{"formula": "O dangling bond (backed by three Hf) with added H near the interface of amorphous HfO2 on monolayer WS2", "case": "1.5 Å into the a-HfO2 from interface 2", "xc": "HISS", "remark": "one site in one model; a lower structure may be missing; not checked against measurements", "H binding energy at fixed charge state q = 0 (free-atom reference, positive = bound) [eV]": 5.09, "energy to remove the bound H as a free atom, with E_F at mid-gap in monolayer WS2 [eV]": 3.96, "E_b (>0 bound, free H atom reference) with E_F at the CBM of ML WS2 [eV]": 2.88}
{"formula": "an N dangling bond (backed by two Si) with added H near the interface of Si3N4 on the polar faces of Al0.25Ga0.75N", "case": "5.4 Å into the amorphous Si3N4 from interface 1, the metal face, (0001), of Al0.25Ga0.75N against Si3N4", "xc": "HISS", "remark": "one site in one model; a lower structure may be missing; a form with H as a separate proton is probably lower; not checked against measurements", "H binding energy at fixed charge state q = 0 (free-atom reference, positive = bound) [eV]": 4.89, "H binding energy E_b (free-atom reference, E_F at the Al0.25Ga0.75N VBM, positive = bound) [eV]": 2.80}
{"formula": "a Si dangling bond (backed by three Si) with added H near the interface of SiO2 on Si0.75Ge0.25(001) strained to Si", "case": "0.8 Å into the Si0.75Ge0.25 from interface 2", "xc": "r2SCAN meta-GGA", "remark": "one site in one model; a lower structure may be missing; the same calculation in HSE06 missed its lab check", "H binding energy at fixed charge state q = 0 (free-atom reference, positive = bound) [eV]": 3.38, "H binding energy E_b (free-atom reference, E_F at the Si0.75Ge0.25 VBM, positive = bound) [eV]": 3.38, "binding energy relative to an isolated H atom with the Fermi level at midgap of Si0.75Ge0.25 (positive = bound) [eV]": 3.38, "binding energy relative to an isolated H atom with the Fermi level at the conduction band minimum of Si0.75Ge0.25 (positive = bound) [eV]": 3.25}
{"formula": "C on Ga's site with added H near the interface of Si3N4 on the polar faces of GaN", "case": "in the GaN, 3.7 Å away from interface 1 with Si3N4, gallium face (0001)", "xc": "HSE06 hybrid DFT", "remark": "one site in one model; not checked against measurements", "H binding energy at fixed charge state q = 0 (free-atom reference, positive = bound) [eV]": 3.82, "binding energy relative to an isolated H atom with the Fermi level at the conduction band minimum of GaN (positive = bound) [eV]": 3.82}
{"formula": "Pt replacing one Si atom near the interface of the Si4O5N2/Si(001) stack after H addition", "case": "d_int = 3.4 Å (in Si, from interface #1)", "xc": "r2SCAN meta-GGA", "remark": "one site in one model; not checked against measurements", "binding energy E_b with respect to a free H atom (E_F at the Si CBM, E_b > 0 if bound) [eV]": 2.50}
{"formula": "oxygen-vacancy–hydrogen complex near the interface of m-HfO2(001) grown on a-SiO2", "case": "located in the monoclinic-phase HfO2, 0.7 Å off interface #1", "xc": "HISS", "remark": "one site in one model; the defect moves or rebonds away from this site; the passivant doesn't stay bonded at the defect; includes a wider rearrangement of the stack; its depth differs with its charge; not checked against measurements", "binding energy (positive if bound) relative to a free H atom (Fermi level at the VBM of monoclinic HfO2) [eV]": 6.05, "binding energy (positive if bound) relative to a free H atom (Fermi level at mid-gap of monoclinic HfO2) [eV]": 2.80}
{"formula": "O-site N with added H close to the a-HfO2/a-In2O3 interface", "case": "0.6 Å into the a-In2O3 from interface 1", "xc": "r2SCAN meta-GGA", "remark": "one site in one model; not checked against measurements", "H binding energy at fixed charge state q = 0 (free-atom reference, positive = bound) [eV]": 4.53}
{"formula": "substitutional Al on the Si site with added H near the SiO2/4H-SiC{0001} interface", "case": "depth 3.2 Å in the 4H-SiC, SiO2 on Si-face (0001), interface 1", "xc": "HISS", "remark": "one site in one model; not checked against measurements", "H binding energy at fixed charge state q = 0 (free-atom reference, positive = bound) [eV]": 3.27, "E_b(H) (free-atom reference, E_F = E_V of 4H-SiC, positive if bound) [eV]": 3.27, "H binding energy E_b (free-atom reference, positive if bound, E_F at 4H-SiC midgap) [eV]": 1.64, "binding energy relative to an isolated H atom with the Fermi level at the conduction band minimum of 4H-SiC (positive = bound) [eV]": -0.19}